We ran HSE06 on Cu₃Ru (space group Cmmm) (remark: without LO-TO splitting) and found that its highest optical phonon frequency at Γ is 258 cm^-1.

When Ga3P2As (space group I-4m2) (-3% biaxial strain in the (001) plane) is calculated with GFN1-xTB (tight binding) (remark: without LO-TO splitting), the highest optical phonon frequency at Γ is 346 cm^-1.